1. tetragonal BaMgP in P4/nmm, No. 129: r2SCAN+rVV10 electric field gradient (EFG) V_zz at barium nuclei -5.39 ×10²¹ V/m², Ba quadrupolar asymmetry parameter η_Q 0.00, magnitude of the Ba quadrupole coupling constant 30.8 MHz, highest nuclear quadrupole resonance frequency of barium 15.4 MHz, electric field gradient (EFG) V_zz at magnesium nuclei 0.24 ×10²¹ V/m², Mg quadrupolar asymmetry parameter η_Q 0.00
2. hexagonal LaYIn in P6_3/mmc, No. 194: r²SCAN d ln μ/d ln V of the magnetic moment μ 0.43, bulk modulus B 46.1 GPa
3. cubic Fr2KYF6 in Fm-3m, No. 225: HSE calculated smallest direct gap 8.39 eV, calculated E_gap with SO coupling 8.09 eV, calculated smallest direct gap including spin–orbit coupling (SOC) 8.09 eV
4. cubic Th2Np2N7 in Fd-3m, No. 227: r²SCAN E above hull 0.0 meV/atom, E_coh per atom 6.47 eV/atom, crystal density 10.75 g/cc, spin-orbit-corrected formation energy per atom -1.604 eV/atom
5. orthorhombic Sc3CoB7 in Cmcm, No. 63: r²SCAN scandium 3d occupation number per atom 1.9, occupied Sc 3d band center relative to the Fermi level -2.87 eV, cobalt 3d occupation number per atom 7.7, occupied Co 3d band center relative to the Fermi level -2.85 eV, boron 2p occupation number per atom 2.6, occupied B 2p band center relative to the Fermi level -4.53 eV
6. orthorhombic LuCoGe2 in Cmcm, No. 63: r²SCAN volume per atom 17 Å³ per atom
7. CsPuSnI6 in P312: r2SCAN+rVV10 m(Pu) 4.93 Bohr magnetons
8. monoclinic Ca4FeO5 in C2/m, No. 12: r2SCAN+U K_0 123 GPa
9. monoclinic Y4Ag2In5 in P2/m, No. 10: r²SCAN real relative permittivity (n² − k²) at 633 nm -1.0, imaginary part of the dielectric function at 633 nm 15
10. orthorhombic PdZnAl3 in Cmce, No. 64: r²SCAN formation enthalpy -0.3 eV/atom
11. tetragonal WMo4Si3 in I4/mcm, No. 140: r²SCAN real relative permittivity (n² − k²) at 633 nm 0.88, imaginary part of the dielectric function at 633 nm 20
12. ScZrAu2Ga2 in P-6m2: r²SCAN interband imaginary permittivity ε″ at 0.5 eV 35, interband imaginary permittivity ε″ at 0.75 eV 47, interband imaginary permittivity ε″ at 1 eV 19, interband imaginary permittivity ε″ at 1.25 eV 14, interband imaginary permittivity ε″ at 1.5 eV 24, interband imaginary permittivity ε″ at 2 eV 20